{"compound": "ZnAlAsSe", "space_group": "No. 25", "method": "DFT-r2SCAN", "volume [Å3/atom]": 22.8}
{"compound": "Sc3Cd2In", "space_group": "No. 164", "method": "r2SCAN+rVV10", "remark": "the magnetic order is undecided", "maximum atomic magnetic moment μ_max [μ_B]": 0.17, "saturation magnetization [T]": 0.00, "magnitude of the spin polarisation P at the Fermi energy [%]": 0.00, "E(lowest non-FM order) − E(FM) [meV per magnetic atom]": -3}
{"compound": "LiFeGeO4", "space_group": "No. 146", "method": "DFT-HSE06", "volume [Å3/atom]": 12.9}
{"compound": "Y3Ag2Zn9", "space_group": "Immm", "method": "r2SCAN+rVV10", "volume [Å3/atom]": 17.7}